Computed values

Mo(CO)6 adsorbed on Si(110), with one H on each top Si atom (1.25 nm² cell) was studied in optB88-vdW//r2SCAN+rVV10 (remark: not checked against measurements), where its ΔE_ads for the molecularly adsorbed state (negative = stable) equals -0.45 eV.

H2O adsorbed on a full inhibitor layer of pyridine (bound by pyridine → C5H4N* + ½ H2; 4.2 per nm²) on bare platinum(111) (1.67 nm² supercell) was studied in r2SCAN+rVV10 (remark: this method missed its lab check on layers' densities and losses), where its ΔE_ads for the molecularly adsorbed state (negative = stable) equals -0.32 eV.

Within rev-vdW-DF2//r2SCAN+rVV10, (cyclopentadienyl)tris(dimethylamido)zirconium adsorbed on a full inhibitor layer of butanethiol (bound by BuSH + OH* → C4H9S* + H2O; 3.3 per nm²), less one molecule per cell, on amorphous HfO2 with 6.7 OH per nm² (1.19 nm² cell) (remark: not checked against measurements; one patch of a glass that a learned potential made) is found to have a ΔE_ads for the molecularly adsorbed state (negative = stable) of -0.91 eV.

Within rev-vdW-DF2//r2SCAN+rVV10, MoO2Cl2 adsorbed on a full inhibitor layer of (dimethylamino)trimethylsilane (bound by SiMe3(NMe2) → SiC5H14N* + ½ H2; 2.2 per nm²) on bare ruthenium(10-10) (0.92 nm² supercell) (remark: not checked against measurements; its electronic state is in doubt; r2SCAN+rVV10's magnetism here may be an artefact) is found to have a ΔE_ads for the molecularly adsorbed state (negative = stable) of -3.40 eV.

(ethylcyclopentadienyl)(pyrrolyl)ruthenium adsorbed on a full inhibitor layer of aniline (bound by aniline → C6H6N* + ½ H2; 4.5 per nm²) on bare (100) face of TiN (1.78 nm² supercell) was studied in r2SCAN+rVV10 (remark: not checked against measurements; its electronic state is in doubt), where its ΔE_ads for the molecularly adsorbed state (negative = stable) equals -0.62 eV.

Within rev-vdW-DF2//r2SCAN+rVV10, MoF6 adsorbed on a full inhibitor layer of trimethoxy(propyl)silane (bound by Si(nPr)(OMe)3 → SiC5H13O2* + CH2O* + ½ H2; 2.0 per nm²), less one molecule per cell, on bare molybdenum(110) (1.54 nm² supercell) (remark: not checked against measurements; the reference layer relaxed to a lower form) is found to have a ΔE_ads for the molecularly adsorbed state (negative = stable) of -4.28 eV.

Bis(cyclopentadienyl)dimethylhafnium adsorbed on a full inhibitor layer of butanethiol (bound by BuSH → C4H9S* + ½ H2; 6.1 per nm²) on bare tungsten(110) (1.48 nm² supercell) was studied in optB88-vdW//r2SCAN+rVV10 (remark: not checked against measurements), where its ΔE_ads for the molecularly adsorbed state (negative = stable) equals -0.60 eV.

Within HSE06-D3(BJ)//r2SCAN+rVV10, (cyclopentadienyl)tris(dimethylamido)hafnium adsorbed on a full inhibitor layer of butanoic acid (bound by nPrCOOH + NH2* → C4H7O2* + NH3; 4.3 per nm²), less one molecule per cell, on a-Si3N4 slab terminated by NH2 (4.3 nm⁻²) and NH (4.3 nm⁻²) (1.16 nm² supercell) (remark: not checked against measurements; one patch of a glass that a learned potential made; the slab has a lower form) is found to have a ΔE_ads for the molecularly adsorbed state (negative = stable) of -0.84 eV.

Tricarbonyl(trimethylenemethane)ruthenium adsorbed on a full inhibitor layer of butylphosphonic acid (bound by BuPO3H2 + OH* → PC4H10O3* + H2O; 4.7 per nm²) on a-Ta2O5 (4.7 OH/nm²) (1.27 nm² supercell) was studied in rev-vdW-DF2//r2SCAN+rVV10 (remark: not checked against measurements; one patch of a glass that a learned potential made; the slab has a lower form), where its ΔE_ads for the molecularly adsorbed state (negative = stable) equals -0.44 eV.

Tetrakis(dimethylamido)hafnium adsorbed on a full inhibitor layer of acetic acid (bound by AcOH + OH* → C2H3O2* + H2O; 5.6 per nm²), less one molecule per cell, on native copper oxide modeled as Cu2O(100) with 5.6 bridging OH nm⁻² (1.43 nm² supercell) was studied in HSE06-D3(BJ)//r2SCAN+rVV10 (remark: not checked against measurements), where its ΔE_ads for the molecularly adsorbed state (negative = stable) equals -0.30 eV.

H2 adsorbed on methylated amorphous SiO2 (a model of SiOCH), with 2.8 Si-CH3 and 1.4 OH per nm², carrying the product of O-H* + Ru(acac)2(CO)2 → O-Ru(acac)(CO)2* + Hacac (1.45 nm² supercell) was studied in HSE06-D3(BJ)//r2SCAN+rVV10 (remark: not checked against measurements; one patch of a glass that a learned potential made; the slab may have a lower form), where its ΔE_ads for the molecularly adsorbed state (negative = stable) equals -0.39 eV.

Tetrakis(dimethylamido)hafnium adsorbed on a full inhibitor layer of bis(dimethylamino)dimethylsilane (bound by SiMe2(NMe2)2 + H* → SiC4H12N* + C2H7N; 2.8 per nm²), less one molecule per cell, on (0001) surface of wurtzite CoO bearing 5.7 bridging OH groups per square nanometre, representing cobalt native oxide (1.40 nm² supercell) was studied in rev-vdW-DF2//r2SCAN+rVV10 (remark: not checked against measurements; this method nearly closes the oxide's gap), where its ΔE_ads for the molecularly adsorbed state (negative = stable) equals -0.71 eV.

Within rev-vdW-DF2//r2SCAN+rVV10, H2 adsorbed on amorphous MoO3 with 4.1 OH per nm² (a model of molybdenum's native oxide), carrying the product of O-H* + Ru(C6H6)(chd) → O-Ru(C6H6)(chd·H)* (1.46 nm² cell) (remark: not checked against measurements; one patch of a glass that a learned potential made; the precursor's own reaction is doubtful) is found to have a ΔE_ads for the molecularly adsorbed state (negative = stable) of -0.13 eV.

Bis(ethylcyclopentadienyl)ruthenium adsorbed on a full inhibitor layer of butylphosphonic acid (bound by BuPO3H2 + OH* → PC4H10O3* + H2O; 3.8 per nm²), less one molecule per cell, on disordered RuO2 layer on Ru(0001), with 3.8 OH per nm² (a model of ruthenium's native oxide) (1.57 nm² cell) was studied in optB88-vdW//r2SCAN+rVV10 (remark: not checked against measurements; its electronic state is in doubt; one patch of a glass that a learned potential made; the reference layer relaxed to a lower form), where its ΔE_ads for the molecularly adsorbed state (negative = stable) equals -1.25 eV.

Within rev-vdW-DF2//r2SCAN+rVV10, MoCl5 adsorbed on a full inhibitor layer of pinacolborane (bound by HBpin + H* → BC6H12O2* + H2; 2.7 per nm²), less one molecule per cell, on a-Al2O3 (7.2 OH/nm²) (1.11 nm² supercell) (remark: not checked against measurements; includes a rearrangement of the surface; one patch of a glass that a learned potential made; the slab has a lower form) is found to have a ΔE_ads for the molecularly adsorbed state (negative = stable) of -1.07 eV.

Within rev-vdW-DF2//r2SCAN+rVV10, MoO2Cl2 adsorbed on a full inhibitor layer of butylphosphonic acid (bound by BuPO3H2 → PC4H10O3* + H*; 3.8 per nm²), less one molecule per cell, on bare TiSi2(001) in the C54 phase (1.57 nm² supercell) (remark: not checked against measurements; includes a rearrangement of the surface; the slab has a lower form) is found to have a ΔE_ads for the molecularly adsorbed state (negative = stable) of -1.33 eV.

Within optB88-vdW//r2SCAN+rVV10, H2 adsorbed on amorphous WO3 with 4.1 OH per nm² (a model of tungsten's native oxide), carrying the product of O-H* + Ru(acac)3 → O-Ru(acac)2* + Hacac (1.46 nm² cell) (remark: not checked against measurements; one patch of a glass that a learned potential made; the precursor's own reaction is doubtful) is found to have a ΔE_ads for the molecularly adsorbed state (negative = stable) of -0.12 eV.

Tetrakis(dimethylamido)hafnium adsorbed on hydroxylated hexagonal La2O3(0001), with 10.0 OH per nm² (1.20 nm² cell) was studied in ωB97M-V//r2SCAN+rVV10 (remark: not checked against measurements; includes a rearrangement of the surface; the slab has a lower form; the surface has many forms, and lower ones may exist), where its ΔE_ads for the molecularly adsorbed state (negative = stable) equals -2.15 eV.

HfCl4 adsorbed on a full inhibitor layer of butanoic acid (bound by nPrCOOH → C4H7O2* + ½ H2; 6.1 per nm²), less one molecule per cell, on bare copper(111) (1.48 nm² supercell) was studied in rev-vdW-DF2//r2SCAN+rVV10 (remark: not checked against measurements; it binds more strongly between the inhibitors), where its ΔE_ads for the molecularly adsorbed state (negative = stable) equals -0.29 eV.

Within r2SCAN+rVV10, MoO2Cl2 adsorbed on bare rhodium(111) (0.99 nm² supercell) (remark: r2SCAN+rVV10's magnetism here may be an artefact) is found to have a ΔE_ads for the molecularly adsorbed state (negative = stable) of -2.31 eV.

Within r2SCAN+rVV10, tetrakis(dimethylamido)hafnium adsorbed on a full inhibitor layer of ethanol (bound by EtOH → C2H5O* + ½ H2; 7.8 per nm²) on bare cubic TaN(100), distorted (1.54 nm² supercell) (remark: not checked against measurements; its electronic state is in doubt; the ideal slab's distortion is peculiar to this cell) is found to have a ΔE_ads for the molecularly adsorbed state (negative = stable) of -0.58 eV.

Tetrakis(tert-butoxo)hafnium adsorbed on amorphous Si2N2O with 1.7 NH2, 3.4 OH and 3.4 NH per nm² (1.18 nm² cell) was studied in optB88-vdW//r2SCAN+rVV10 (remark: not checked against measurements; a lower, reacted state exists; crowded by its periodic images; one patch of a glass that a learned potential made; the slab has a lower form), where its ΔE_ads for the molecularly adsorbed state (negative = stable) equals -1.61 eV.

Within r2SCAN+rVV10, tetrakis(dimethylamido)hafnium adsorbed on a full inhibitor layer of butanethiol (bound by BuSH → C4H9S* + ½ H2; 6.5 per nm²) on bare NiAl(110) (0.92 nm² cell) (remark: not checked against measurements; crowded by its periodic images) is found to have a ΔE_ads for the molecularly adsorbed state (negative = stable) of -0.62 eV.

Within HSE06-D3(BJ)//r2SCAN+rVV10, HfCl4 adsorbed on GaN(0001) with 0.75 ML OH + 0.25 ML H2O on the surface Ga atoms (1.05 nm² supercell) (remark: not checked against measurements; includes a surface proton's move; the polar slab has an unscreened field; the slab has a lower form) is found to have a ΔE_ads for the molecularly adsorbed state (negative = stable) of -2.29 eV.